diamond cubic Si in Fd-3m, As on Si's site next to interstitial C, in its lowest form at each charge; DFT-HSE06; change in formation energy at a hydrostatic volume change of -1.5% (charge 0) 78 meV; change in formation energy at a hydrostatic volume change of +1.5% (charge 0) -78 meV; change in formation energy at -2% biaxial strain in the (001) plane in the most favourable orientation (charge 0) -234 meV; change in formation energy at +2% biaxial strain in the (001) plane in the most favourable orientation (charge 0) -317 meV; change in formation energy at -1% strain under uniaxial stress along [110] in the most favourable orientation (charge 0) -94 meV; change in formation energy at +1% strain under uniaxial stress along [110] in the most favourable orientation (charge 0) -94 meV
monoclinic HfO2 in P21/c, Ti on Hf's site next to interstitial H, in its lowest form at each charge; DFT-HSE06 (remark: not checked against measurements); change in formation energy at a hydrostatic volume change of -1.5% (charge +1, Fermi level at the valence band top) -69 meV; change in formation energy at a hydrostatic volume change of +1.5% (charge +1, Fermi level at the valence band top) 51 meV; change in formation energy at -2% biaxial strain in the (001) plane (charge +1, Fermi level at the valence band top) -248 meV; change in formation energy at +2% biaxial strain in the (001) plane (charge +1, Fermi level at the valence band top) 118 meV; change in formation energy at -1% strain under uniaxial stress along [100] (charge +1, Fermi level at the valence band top) -46 meV; change in formation energy at +1% strain under uniaxial stress along [100] (charge +1, Fermi level at the valence band top) 43 meV
rock-salt TiC in Fm-3m, Au on Ti's site; DFT-PBEsol (remark: not checked against measurements); change in formation energy at a hydrostatic volume change of -1.5% 84 meV; change in formation energy at a hydrostatic volume change of +1.5% -82 meV; change in formation energy at -2% biaxial strain in the (001) plane 194 meV; change in formation energy at +2% biaxial strain in the (001) plane -155 meV; change in formation energy at -1% strain under uniaxial stress along [100] 38 meV; change in formation energy at +1% strain under uniaxial stress along [100] -33 meV
alpha-quartz SiO₂, niobium substitutional on silicon (Nb_Si), ground-state structure at each charge state q; DFT-HSE06 (remark: not checked against measurements); change in formation energy at a hydrostatic volume change of -1.5% (charge +1, Fermi level at the valence band top) 42 meV; change in formation energy at a hydrostatic volume change of +1.5% (charge +1, Fermi level at the valence band top) -37 meV; change in formation energy at -2% biaxial strain in the (001) plane (charge +1, Fermi level at the valence band top) 90 meV; change in formation energy at +2% biaxial strain in the (001) plane (charge +1, Fermi level at the valence band top) -68 meV; change in formation energy at -1% strain under uniaxial stress along [100] in the most favourable orientation (charge +1, Fermi level at the valence band top) -11 meV; change in formation energy at +1% strain under uniaxial stress along [100] in the most favourable orientation (charge +1, Fermi level at the valence band top) -26 meV
2H-AlN, germanium substitutional on nitrogen (Ge_N), ground-state structure at each charge state q; DFT-HSE06 (remark: not checked against measurements); change in formation energy at a hydrostatic volume change of -1.5% (charge +1, Fermi level at the valence band top) 342 meV; change in formation energy at a hydrostatic volume change of +1.5% (charge +1, Fermi level at the valence band top) -335 meV; change in formation energy at -2% biaxial strain in the (001) plane (charge +1, Fermi level at the valence band top) 350 meV; change in formation energy at +2% biaxial strain in the (001) plane (charge +1, Fermi level at the valence band top) -600 meV; change in formation energy at -1% strain under uniaxial stress along [100] in the most favourable orientation (charge +1, Fermi level at the valence band top) 49 meV; change in formation energy at +1% strain under uniaxial stress along [100] in the most favourable orientation (charge +1, Fermi level at the valence band top) -142 meV
4H-SiC, arsenic substitutional on silicon neighboring interstitial hydrogen (As_Si–Hᵢ), ground-state structure at each charge state q; DFT-HSE06 (remark: the pair may not be bound; not checked against measurements); change in formation energy at a hydrostatic volume change of -1.5% (charge +2, Fermi level at the valence band top) 91 meV; change in formation energy at a hydrostatic volume change of +1.5% (charge +2, Fermi level at the valence band top) -89 meV; change in formation energy at -2% biaxial strain in the (001) plane (charge +2, Fermi level at the valence band top) 358 meV; change in formation energy at +2% biaxial strain in the (001) plane (charge +2, Fermi level at the valence band top) -36 meV; change in formation energy at -1% strain under uniaxial stress along [100] in the most favourable orientation (charge +2, Fermi level at the valence band top) 151 meV; change in formation energy at +1% strain under uniaxial stress along [100] in the most favourable orientation (charge +2, Fermi level at the valence band top) -4 meV
wurtzite GaN in P63mc, Ru on Ga's site, in its lowest form at each charge; DFT-HSE06 (remark: not checked against measurements); change in formation energy at a hydrostatic volume change of -1.5% (charge 0) 64 meV; change in formation energy at a hydrostatic volume change of +1.5% (charge 0) -61 meV; change in formation energy at -2% biaxial strain in the (001) plane (charge 0) 224 meV; change in formation energy at +2% biaxial strain in the (001) plane (charge 0) -233 meV; change in formation energy at -1% strain under uniaxial stress along [100] in the most favourable orientation (charge 0) 4 meV; change in formation energy at +1% strain under uniaxial stress along [100] in the most favourable orientation (charge 0) -81 meV
β-Ga₂O₃ in C2/m, #12, phosphorus substitutional on gallium (P_Ga), ground-state structure at each charge state q; DFT-HSE06 (remark: not checked against measurements); change in formation energy at a hydrostatic volume change of -1.5% (charge +2, Fermi level at the valence band top) -33 meV; change in formation energy at a hydrostatic volume change of +1.5% (charge +2, Fermi level at the valence band top) 24 meV; change in formation energy at -2% biaxial strain in the (001) plane (charge +2, Fermi level at the valence band top) -55 meV; change in formation energy at +2% biaxial strain in the (001) plane (charge +2, Fermi level at the valence band top) 200 meV; change in formation energy at -1% strain under uniaxial stress along [100] (charge +2, Fermi level at the valence band top) 20 meV; change in formation energy at +1% strain under uniaxial stress along [100] (charge +2, Fermi level at the valence band top) -26 meV
θ-Al2O3 in C2/m, Hf on Al's site, in its lowest form at each charge; DFT-HSE06 (remark: not checked against measurements); change in formation energy at a hydrostatic volume change of -1.5% (charge +1, Fermi level at the valence band top) 213 meV; change in formation energy at a hydrostatic volume change of +1.5% (charge +1, Fermi level at the valence band top) -208 meV; change in formation energy at -2% biaxial strain in the (001) plane (charge +1, Fermi level at the valence band top) 435 meV; change in formation energy at +2% biaxial strain in the (001) plane (charge +1, Fermi level at the valence band top) -442 meV; change in formation energy at -1% strain under uniaxial stress along [100] (charge +1, Fermi level at the valence band top) 49 meV; change in formation energy at +1% strain under uniaxial stress along [100] (charge +1, Fermi level at the valence band top) -51 meV
cubic CaF₂, interstitial hydrogen neighboring interstitial hydrogen (Hᵢ–Hᵢ), ground-state structure at each charge state q; DFT-HSE06 (remark: not checked against measurements); change in formation energy at a hydrostatic volume change of -1.5% (charge 0) 41 meV; change in formation energy at a hydrostatic volume change of +1.5% (charge 0) -40 meV; change in formation energy at -2% biaxial strain in the (001) plane in the most favourable orientation (charge 0) 66 meV; change in formation energy at +2% biaxial strain in the (001) plane in the most favourable orientation (charge 0) -91 meV; change in formation energy at -1% strain under uniaxial stress along [110] in the most favourable orientation (charge 0) 7 meV; change in formation energy at +1% strain under uniaxial stress along [110] in the most favourable orientation (charge 0) -15 meV
bixbyite In₂O₃ in Ia3̄, #206, indium–oxygen divacancy (V_In–V_O), ground-state structure at each charge state q; DFT-HSE06 (remark: not checked against measurements); change in formation energy at a hydrostatic volume change of -1.5% (charge -1, Fermi level at the valence band top) 60 meV; change in formation energy at a hydrostatic volume change of +1.5% (charge -1, Fermi level at the valence band top) -81 meV; change in formation energy at -2% biaxial strain in the (001) plane in the most favourable orientation (charge -1, Fermi level at the valence band top) -44 meV; change in formation energy at +2% biaxial strain in the (001) plane in the most favourable orientation (charge -1, Fermi level at the valence band top) -239 meV; change in formation energy at -1% strain under uniaxial stress along [110] in the most favourable orientation (charge -1, Fermi level at the valence band top) -35 meV; change in formation energy at +1% strain under uniaxial stress along [110] in the most favourable orientation (charge -1, Fermi level at the valence band top) -56 meV
hexagonal La2O3 in P-3m1, Fe on La's site, in its lowest form at each charge; DFT-HSE06 (remark: the supercell may bias an open shell's anisotropy; not checked against measurements); change in formation energy at a hydrostatic volume change of -1.5% (charge 0) -32 meV; change in formation energy at a hydrostatic volume change of +1.5% (charge 0) 13 meV; change in formation energy at -2% biaxial strain in the (001) plane (charge 0) -380 meV; change in formation energy at +2% biaxial strain in the (001) plane (charge 0) 250 meV; change in formation energy at -1% strain under uniaxial stress along [100] in the most favourable orientation (charge 0) -32 meV; change in formation energy at +1% strain under uniaxial stress along [100] in the most favourable orientation (charge 0) 22 meV
InGaZnO4 in P2/m, interstitial F next to interstitial F, with its cations ordered, in its lowest form at each charge; DFT-HSE06 (remark: not checked against measurements); change in formation energy at a hydrostatic volume change of -1.5% (charge 0) 296 meV; change in formation energy at a hydrostatic volume change of +1.5% (charge 0) -292 meV; change in formation energy at -2% biaxial strain in the (001) plane (charge 0) 653 meV; change in formation energy at +2% biaxial strain in the (001) plane (charge 0) -563 meV; change in formation energy at -1% strain under uniaxial stress along [100] (charge 0) 52 meV; change in formation energy at +1% strain under uniaxial stress along [100] (charge 0) -48 meV
CsCl-type RuAl, titanium substitutional on aluminum (Ti_Al); DFT-PBEsol (remark: not checked against measurements); change in formation energy at a hydrostatic volume change of -1.5% 41 meV; change in formation energy at a hydrostatic volume change of +1.5% -38 meV; change in formation energy at -2% biaxial strain in the (001) plane 68 meV; change in formation energy at +2% biaxial strain in the (001) plane -41 meV; change in formation energy at -1% strain under uniaxial stress along [100] 11 meV; change in formation energy at +1% strain under uniaxial stress along [100] -8 meV
C in Fd-3m, N on C's site next to interstitial H, in its lowest form at each charge; DFT-HSE06; change in formation energy at a hydrostatic volume change of -1.5% (charge 0) 203 meV; change in formation energy at a hydrostatic volume change of +1.5% (charge 0) -199 meV; change in formation energy at -2% biaxial strain in the (001) plane in the most favourable orientation (charge 0) 461 meV; change in formation energy at +2% biaxial strain in the (001) plane in the most favourable orientation (charge 0) -483 meV; change in formation energy at -1% strain under uniaxial stress along [110] in the most favourable orientation (charge 0) -26 meV; change in formation energy at +1% strain under uniaxial stress along [110] in the most favourable orientation (charge 0) -262 meV